Calculations on Cs2KInBr6:Mo³⁺ with embedded-cluster CASCI(3,5) on r²SCAN orbitals yield a ²E energy of 1.237 eV, a ⁴T_2 vertical excitation energy of 2.354 eV, a ⁴T_2 Stokes shift of 0.510 eV and an emission transition energy of 1.237 eV. With embedded-cluster CASCI(3,5) on r²SCAN orbitals, we obtain for Cr³⁺:K<sub>2</sub>NaAlF<sub>6</sub> a ²E energy of 1.964 eV, a ⁴T_2 vertical excitation energy of 1.860 eV and an emission transition energy of 1.545 eV.